| crystal | system | theory | remark | result |
|---|---|---|---|---|
| Σ99 (771)[1-10] symmetric tilt grain boundary in diamond-cubic Ge | - | r2SCAN | not checked against measurements; a lower structure may exist; may depend on the cell's size | W_sep 2.01 J/m2 |
| fcc Cu(111)/F (7.5 atoms/nm²)/fcc Cu(111) interface | listed from the bottom up, close-packed rows parallel, the two leads twinned | RPBE | the same calculation in r2SCAN missed its lab check; an idealized interface; the parted faces rebuild | work of separation for the easiest cleavage plane 0.62 J/m2 |